DFT results

Calculations on Mg-Sn co-doped h-BN-like AlN (25% Mg, 25% Sn of cation sites), constrained to be planar (stress-free, Al24Mg12Sn12N48 SQS supercell, one configuration) with r2SCAN+rVV10 yield an effective coordination number of aluminum of 4.3, a mean bond length around Al of 1.962 Å, an effective coordination number of magnesium of 4.6, a mean bond length around Mg of 2.117 Å, an effective coordination number of tin of 4.6 and a mean bond length around Sn of 2.093 Å.

Calculations on Sr+Zr co-substituted AlN in the zinc blende structure (cation site fractions: Sr 4.17%, Zr 4.17%) (stress-free, Al44Sr2Zr2N48 SQS supercell, one configuration) with r2SCAN+rVV10 yield an effective coordination number of aluminum of 4.0, a mean bond length around Al of 1.900 Å, an effective coordination number of zirconium of 4.0, a mean bond length around Zr of 2.057 Å, an effective coordination number of strontium of 4.0 and a mean bond length around Sr of 2.327 Å.

Calculations on layered hexagonal (held flat) AlN with Ga on 8.33% of the cation sites and Gd on 8.33% of the cation sites (stress-free, one quasi-random Al40Ga4Gd4N48 cell) with r2SCAN+rVV10 yield an effective coordination number of aluminum of 4.4, a mean bond length around Al of 1.951 Å, an effective coordination number of gallium of 4.6, a mean bond length around Ga of 2.014 Å, an effective coordination number of gadolinium of 4.8 and a mean bond length around Gd of 2.225 Å.

Calculations on Mg-Ge co-doped h-BN-like AlN (12.5% Mg, 12.5% Ge of cation sites), constrained to be planar (stress-free, Al36Mg6Ge6N48 SQS supercell, one configuration) with r2SCAN+rVV10 yield an effective coordination number of aluminum of 4.5, a mean bond length around Al of 1.946 Å, an effective coordination number of germanium of 4.5, a mean bond length around Ge of 1.926 Å, an effective coordination number of magnesium of 4.8 and a mean bond length around Mg of 2.072 Å.

Calculations on Si-doped layered hexagonal AlN with charge-compensating cation vacancies (Si on 6.25%, vacancies on 2.08% of cation sites), layers held flat (lattice-matched in plane to wurtzite (0001), biaxially strained by -3%, one SQS supercell (Al44Si3N48)) with r2SCAN+rVV10 yield an effective coordination number of aluminum of 3.2, a mean bond length around Al of 1.760 Å, an effective coordination number of silicon of 3.5, a mean bond length around Si of 1.671 Å, an effective coordination number of nitrogen of 3.2 and a mean bond length around N of 1.754 Å.

With r2SCAN+rVV10, we obtain for zinc blende Al0.75Sc0.25N with Si on 4.17% of the cation sites and C on 4.17% of the anion sites (stress-free, one quasi-random Al34Sc12Si2C2N46 cell) an effective coordination number of aluminum of 4.0, a mean bond length around Al of 1.911 Å, an effective coordination number of scandium of 4.0, a mean bond length around Sc of 2.067 Å, an effective coordination number of silicon of 4.0 and a mean bond length around Si of 1.811 Å.

Calculations on Ca-Ge co-doped h-BN-like AlN (4.17% Ca, 4.17% Ge of cation sites), constrained to be planar (stress-free, Al44Ca2Ge2N48 SQS supercell, one configuration) with r2SCAN+rVV10 yield an effective coordination number of aluminum of 4.6, a mean bond length around Al of 1.950 Å, an effective coordination number of calcium of 5.0, a mean bond length around Ca of 2.198 Å, an effective coordination number of germanium of 4.7 and a mean bond length around Ge of 1.942 Å.

Calculations on layered hexagonal (held flat) AlN with Mg on 16.7% of the cation sites and Sn on 16.7% of the cation sites (stress-free, one quasi-random Al32Mg8Sn8N48 cell) with r2SCAN+rVV10 yield an effective coordination number of aluminum of 4.4, a mean bond length around Al of 1.957 Å, an effective coordination number of magnesium of 4.7, a mean bond length around Mg of 2.098 Å, an effective coordination number of tin of 4.7 and a mean bond length around Sn of 2.084 Å.

Calculations on Hf-doped layered hexagonal Al0.75Sc0.25N with charge-compensating cation vacancies (Hf on 6.25%, vacancies on 2.08% of cation sites), layers held flat (lattice-matched in plane to wurtzite (0001), biaxially strained by +1%, one SQS supercell (Al32Sc12Hf3N48)) with r2SCAN+rVV10 yield an effective coordination number of aluminum of 3.8, a mean bond length around Al of 1.890 Å, an effective coordination number of scandium of 4.5, a mean bond length around Sc of 2.067 Å, an effective coordination number of hafnium of 4.6 and a mean bond length around Hf of 2.049 Å.

With r2SCAN+rVV10, we obtain for Ca-Si co-doped h-BN-like AlN (16.7% Ca, 16.7% Si of cation sites), constrained to be planar (lattice-matched in plane to wurtzite (0001), biaxially strained by -2%, one SQS supercell (Al32Ca8Si8N48)) an effective coordination number of aluminum of 3.5, a mean bond length around Al of 1.832 Å, an effective coordination number of calcium of 4.4, a mean bond length around Ca of 2.255 Å, an effective coordination number of silicon of 3.6 and a mean bond length around Si of 1.726 Å.

Calculations on Sr and Hf co-doped wurtzite AlN (12.5% and 12.5% of cation sites, respectively) (stress-free, Al36Sr6Hf6N48 SQS supercell, one configuration) with r2SCAN+rVV10 yield an effective coordination number of aluminum of 3.9, a mean bond length around Al of 1.909 Å, an effective coordination number of hafnium of 4.0, a mean bond length around Hf of 2.056 Å, an effective coordination number of strontium of 4.1 and a mean bond length around Sr of 2.395 Å.

Calculations on In+La co-substituted AlN in the zinc blende structure (cation site fractions: In 8.33%, La 8.33%) (stress-free, Al40In4La4N48 SQS supercell, one configuration) with r2SCAN+rVV10 yield an effective coordination number of aluminum of 4.0, a mean bond length around Al of 1.908 Å, an effective coordination number of lanthanum of 4.0, a mean bond length around La of 2.310 Å, an effective coordination number of indium of 4.0 and a mean bond length around In of 2.136 Å.